Computed values

| Formula | System | Theory | Remark | Ni 2p3/2 BE shift from the substrate signal [eV] |
|---|---|---|---|---|
| clean (010) face of orthorhombic NiSi (Pnma, shortest axis b) | surface Ni atom (bonded to H and 5 Si, and to Al of the adsorbate; 0.2 Å above the adsorbate-free surface's top heavy atom) beside intact adsorbed AlH3(NMe3), coverage 0.89 per nm² | RPBE ΔSCF on r²SCAN+rVV10 geometries | its lab check passed, but had no case like this; the thin slab distorts; the surface is metastable, as it has a lower form; at best metastable, as a reacted form is lower | -0.51 |